Calculated properties

- gas-phase reaction PbF → Pb + F: a collision-limit estimate on CCSD(T)//PBE0-D3(BJ) (remark: not checked against measurements; spin-orbit coupling is treated only roughly) log10 of the upper-bound first-order rate constant (s⁻¹) in the high-pressure limit at 200 °C -27.9, log10 of the upper-bound first-order rate constant (s⁻¹) in the high-pressure limit at 300 °C -20.6, log10 of the upper-bound first-order rate constant (s⁻¹) in the high-pressure limit at 400 °C -15.4
- Be-alloyed rock-salt MgO containing 4 Be in place of Mg per 16 formula units, lowest-energy configuration found, zero stress: r2SCAN+rVV10 (remark: not checked against measurements) formation energy from 0.75 MgO (rock salt) + 0.25 BeO (wurtzite) 250.1 meV per formula unit
- Ti (space group P63/mmc), slip by 1/3[-12-10] on (10-10), under 3% compressive strain along the plane's normal, counting the work against that constant stress: PBEsol on r2SCAN geometries (remark: not checked against measurements) unstable stacking energy, atoms relaxed only perpendicular to the fault plane 355 mJ/m²
- an isolated pair of neutral Sc and Kr atoms, lowest electronic state found, relative to the separate atoms: scalar-relativistic Hartree-Fock (remark: not checked against measurements) interaction energy ΔE_int at 0.25 Å 8179.3 eV, interaction energy ΔE_int at 0.3 Å 5353.4 eV, interaction energy ΔE_int at 0.35 Å 3720.9 eV, interaction energy ΔE_int at 0.4 Å 2621.0 eV, interaction energy ΔE_int at 0.45 Å 1843.5 eV, interaction energy ΔE_int at 0.5 Å 1337.4 eV
- unsupported (001) thin film of β-phase (C2/m) Ga2O3 with a thickness of 6 cation layers, 12.2 × 3.0 × 5.8 Å cell setting, bare surfaces, lateral lattice parameters relaxed, areas from the unrelaxed slab: r2SCAN+rVV10 (remark: not checked against measurements) cation layer 1–2 spacing (surface layer = 1, avg. of both sides) 2.794 Å, cation layer 2–3 spacing (surface layer = 1, avg. of both sides) 2.989 Å, cation layer 3–4 spacing (surface layer = 1, avg. of both sides) 2.741 Å
- two-atom system of uncharged Ar and Os in free space, lowest electronic state obtained, classical binary collision, repulsive part of the potential only, energy in the centre-of-mass frame: scalar-relativistic PBE0 (remark: not checked against measurements) cross section for momentum transfer at an energy of 100 eV 4.17 Å², cross section for momentum transfer at an energy of 300 eV 2.62 Å², cross section for momentum transfer at an energy of 1000 eV 1.43 Å², cross section for momentum transfer at an energy of 3000 eV 0.740 Å²
- wurtzite zinc oxide (space group P63mc), Na_Zn center, in the q = -1 charge state: r2SCAN average Bader charge of 4 O atoms 2.2 Å from the defect center -1.29 e, average Bader charge of 8 Zn atoms 3.2 Å from the defect center 1.27 e, O Bader charge (one atom, 3.2 Å from the defect center) -1.28 e, average Bader charge of 4 Zn atoms 3.3 Å from the defect center 1.27 e
- hydrolytic Si–N scission by the acid H3O⁺(aq) in a Si(NH2)F2-NH2 cluster representing silicon nitride, microsolvated by 3 extra waters, 1 mol/L etchant, associative route: DLPNO-CCSD(T)/CBS//B3LYP-D4 plus ωB97M-V/SMD solvation (remark: this method missed its lab check) Gibbs free energy of TS4 (Si–O bond formation) relative to the separated reactants at 25 °C -48.8 kJ mol⁻¹, Gibbs free energy at 25 °C of adduct intermediate Int5 referenced to the infinitely separated reactants -74.4 kJ mol⁻¹, Gibbs energy of the fifth transition state relative to the separated reactants (Si-N breaks and H transfer, 25 °C) -12.9 kJ/mol, G_rel of the product complex (25 °C, reference: infinitely separated reactants) -113.7 kJ mol⁻¹
- the gas-phase ion-pair formation e⁻ + Ru(acac)2(CO) → Ru(acac)2⁻ + CO⁺ + e⁻, acac: acetylacetonato: B2GP-PLYP-D3(BJ)//ωB97X-D3(BJ) (remark: not checked against measurements) 0 K thermochemical limit for the reaction 14.69 eV
- HCHO* → CH2* + O* on Rh(211): optB88-vdW//rev-vdW-DF2 (remark: not checked against measurements) reaction energy relative to isolated adsorbed species, without coadsorbate interactions -0.29 eV
- gas-phase dissociation TeCl(NHMe)⁻ → TeCl⁻ + NHMe: ωB97M-V//ωB97X-D3(BJ) (remark: not checked against measurements) dissociation energy (T = 0 K) 1.29 eV
- two-atom system of uncharged S and Cu in free space, lowest-lying state found, unrestricted orbitals: scalar-relativistic r2SCAN ⟨S^2⟩ at 0.5 Å separation 0.76, ⟨S^2⟩ at 0.6 Å separation 0.75, ⟨S^2⟩ at 0.7 Å separation 0.76, ⟨S^2⟩ at 0.8 Å separation 0.76, ⟨S^2⟩ at 0.9 Å separation 0.76, ⟨S^2⟩ at 1 Å separation 0.76